DFT results

According to HSE06 with spin-orbit coupling where it matters, at 300 K, thallium indium disulfide (TlInS2) (R-3m) has a HSE06 hole DOS mass of 0.94 mₑ.